Simulation summary

| Crystal | Space group | Method | Calculated minimum direct band gap [eV] |
|---|---|---|---|
| Si2O3Cl2 | P321 | HSE06 | 7.38 |